At the hybrid DFT (HSE06) level, the (110) facet of NbAlC (#129) (8.9-Å-thick slab) (remark: doubtful: it includes the strain energy of another functional's geometry) shows a surface energy per unit area of 1.31 J m-2.

At the SevenNet-0 (machine-learned potential) level, the (110) facet of Y₂CuGa (#225) (12.3-Å-thick slab) shows a surface energy per unit area of 0.81 J m-2.

At the PET-MAD-S 1.6 (machine-learned potential) level, the (110) surface of Zn2PAt (I-42d) (8.5 Å film) shows a surface energy per unit area of 0.39 J m-2.

At the hybrid DFT (HSE06) level, the (110) facet of NiAl₅ (#123) (3.9-Å-thick slab) (remark: doubtful: it includes the strain energy of another functional's geometry) shows a surface energy per unit area of 1.29 J m-2.

According to DFT (r2SCAN), the (001) facet of Ca₂MgO₃ (#71) (9.8-Å-thick slab) has a surface energy per unit area of 1.59 J m-2.

According to HSEsol+SOC, the (110) facet of TiTaMoRh (#216) (11.1-Å-thick slab) (remark: doubtful: it includes the strain energy of another functional's geometry) has a surface energy per unit area of 3.09 J m-2.

At the DFT (PBEsol) level, the (11-20) surface of Co2NiAl3 (P3m1) (5.4 Å film) shows a surface energy per unit area of 1.83 J m-2.

At the DFT (PBEsol) level, the (001) surface of PtCu4 (I4/m) (7.4 Å film) shows a surface energy per unit area of 1.90 J m-2.

According to TM, the (010) facet of SrHN (#63) (12.6-Å-thick slab) has a surface energy per unit area of 0.68 J m-2.

At the DFT (r2SCAN) level, the (010) facet of gallium niobate (GaNbO₄) (#30) (4.7-Å-thick slab) shows a surface energy per unit area of 1.14 J m-2.

At the DFT (PBEsol) level, the (010) surface of PdGa3Sn (P21/m) (3.9 Å film) shows a surface energy per unit area of 0.75 J m-2.

According to r²SCAN+D3(BJ), the (010) facet of copper(II) pyrovanadate (Cu₂V₂O₇) (#43) (15.2-Å-thick slab) (remark: not the ground state) has a surface energy per unit area of 0.67 J m-2.